According to PET-OMAD-S (machine-learned potential), ordered In$_{0.5}$Ga$_{0.5}$N (P3m1) has an elastic modulus C$_{44}$ of 55.26 GPa.
At the SevenNet-0 (machine-learned potential) level, LaP$_{5}$Y$_{4}$ (R$\bar{3}$m) shows an elastic modulus C$_{44}$ of 53.01 GPa.
According to PET-OMat-S (machine-learned potential), Cl$_{10}$Cs$_{6}$FeZn (I$\bar{4}$2m) has an elastic modulus C$_{44}$ of 7.68 GPa, a Poisson's ratio from the Hill-averaged bulk and shear moduli of 0.281, a longitudinal wave velocity of the polycrystalline aggregate of 2.395 km s⁻¹, a polycrystalline transverse sound velocity of 1.321 km s⁻¹ and a θ$_{D}$ from elastic constants of 131.8 K.
According to DFT-PBE, CsCl-type LaHg (Pm-3m) has an elastic modulus C$_{44}$ of 24.51 GPa, a Poisson's ratio from the Hill-averaged bulk and shear moduli of 0.358, a longitudinal wave velocity of the polycrystalline aggregate of 2.754 km s⁻¹, a polycrystalline transverse sound velocity of 1.296 km s⁻¹ and a θ$_{D}$ from elastic constants of 139.7 K.